Calculated properties

[harmonic transition-state theory on r2SCAN+rVV10//rev-vdW-DF2] formation of CH₂CCHC* and H* from adsorbed CH₃CCHC on (010)-oriented ScSi with Sc/Si surface termination (Miller indices for c < a < b) (remark: the same calculation in rev-vdW-DF2 missed its lab check on barriers): log10 k_fwd (s⁻¹) at 200 °C = 0.6, log10 k_fwd (s⁻¹) at 300 °C = 2.7, log10 k_fwd (s⁻¹) at 400 °C = 4.2, log10(k_rev/s⁻¹) at 300 °C, per site at unit coverages = 6.2
[G0W0@ωB97X-D3(BJ)//ωB97X-D3(BJ)] gaseous Ir(OMe)2, name: dimethoxoiridium (remark: not checked against measurements; a ground state's spin is unsure): negative of the energy of occupied level 13 relative to vacuum, counted from the highest, degenerate levels grouped = 17.6 eV, negative of the energy of occupied level 14 relative to vacuum, counted from the highest, degenerate levels grouped = 22.4 eV, negative of the energy of occupied level 15 relative to vacuum, counted from the highest, degenerate levels grouped = 23.0 eV, negative of the energy of occupied level 16 relative to vacuum, counted from the highest, degenerate levels grouped = 31.0 eV, negative of the energy of occupied level 17 relative to vacuum, counted from the highest, degenerate levels grouped = 31.6 eV